First-principles data

1. Hg2CdMgTe4 (No. 6), 1:1 superlattice: DFT (PBE) effective mass of electrons 0.03 m₀
2. Co2Ir2PtRu (No. 6), 2:2 superlattice: DFT-LDA (remark: doubtful) total magnetic moment per atom 0.45 μB per atom
3. ZrCl, sheet, two layers, parallel, Cl over Cl: DFT-LDA (remark: doubtful) density of electronic states g(E) within roughly 0.2 eV on either side of the Fermi level 0.251 states/eV per atom
4. MgCdZn2Te4 (P3m1), 1 + 1 superlattice: DFT (PBEsol) formation energy -0.48 eV per atom